{"formula": "orthorhombic C₃H₃IO₂", "sg": "No. 64", "case": "at p = 1.5 GPa", "xc": "rVV10", "orientationally averaged effective hole mass (harmonic average) [m₀]": 2.287}
{"formula": "orthorhombic In₂O₃", "sg": "No. 60", "xc": "LDA", "remark": "doubtful", "orientationally averaged effective hole mass (harmonic average) [m₀]": 2.070}
{"formula": "monoclinic ordered WS₀.₇₅Se₁.₂₅", "sg": "No. 6", "case": "+1.6% biaxial strain parallel to (001)", "xc": "rev-vdW-DF2", "orientationally averaged effective hole mass (harmonic average) [m₀]": 0.739, "E_strained − E_unstrained [meV per atom]": 7.292, "avg. in-plane stress (+ = tension) [GPa]": 3.736}
{"formula": "Cu2InGaS4", "sg": "I-42m", "case": "at 1.5 GPa", "xc": "TASK", "orientationally averaged effective hole mass (harmonic average) [m₀]": 0.535}
{"formula": "tetragonal Ca₃BeN₂O", "sg": "No. 123", "xc": "r2SCAN", "orientationally averaged effective hole mass (harmonic average) [m₀]": 0.753, "Hill-averaged shear modulus GH [GPa]": 51.08, "VRH Young's modulus [GPa]": 130.8, "stiffness matrix element C11 [GPa]": 193.7, "stiffness matrix element C12 [GPa]": 42.52}
{"formula": "trigonal BaSbAsO₆", "sg": "No. 149", "xc": "LMBJ", "remark": "doubtful", "orientationally averaged effective hole mass (harmonic average) [m₀]": 3.606}
{"formula": "monoclinic Al₂TeS₄", "sg": "No. 12", "xc": "rMS-RPBEl", "orientationally averaged effective hole mass (harmonic average) [m₀]": 1.039}
{"formula": "trigonal CaZn₇O₈", "sg": "No. 156", "xc": "PBEsol", "orientationally averaged effective hole mass (harmonic average) [m₀]": 0.575}
{"formula": "tetragonal Ag₂MgSiO₄", "sg": "No. 82", "case": "at p = 2 GPa", "xc": "PBEsol", "remark": "doubtful", "orientationally averaged effective hole mass (harmonic average) [m₀]": 2.258}
{"formula": "trigonal Cs₂CeI₆", "sg": "No. 164", "xc": "SOGGA11", "remark": "doubtful", "orientationally averaged effective hole mass (harmonic average) [m₀]": 1.132}
{"formula": "triclinic C₁₄H₁₂N₂O₄", "sg": "No. 2", "xc": "rVV10", "remark": "doubtful: two programs disagree under rVV10", "orientationally averaged effective hole mass (harmonic average) [m₀]": 3.996}
{"formula": "rhombohedral CBrAs", "sg": "No. 160", "case": "(0001) plane strained biaxially by -1.5%, remaining dimensions unchanged", "xc": "GLLB-SC", "orientationally averaged effective hole mass (harmonic average) [m₀]": 1.379}